Computed values

Calculations on Mn at the Ir(111)/TaN(0001) coincidence interface with N-terminated WC-type TaN (minimum-energy site, areal solute density 1/1.02 nm⁻², commensurate 16:13 surface cells, θ = 13.9°, ε(TaN) = 2.7%, 2.7%) with DFT-r2SCAN (remark: an idealized interface, with no sites tried inside the TaN) yield a r_min(Mn–N) measured from the solute of 2.18 Å, a r_min(Mn–Ir) measured from the solute of 2.55 Å, a QTAIM charge of the Mn solute of 1.14 e, a magnetic moment of the Mn solute (Hirshfeld) of 3.74 Bohr magnetons and a Voronoi polyhedral volume of the Mn solute atom of 14.1 Å^3.